Calculated properties

HfZrGe$_{2}$O$_{8}$ (space group #119), +3% equibiaxial strain in (100); PBEsol; lowest optical phonon at the zone centre (negative if imaginary): 126.4 cm⁻¹; mean electronic relative permittivity: 4.536; long-wavelength refractive index (mean over directions): 2.130
La$_{2}$Ru$_{2}$GeSi (space group #99); PBEsol (remark: without LO-TO splitting); highest zone-center phonon frequency: 348 cm⁻¹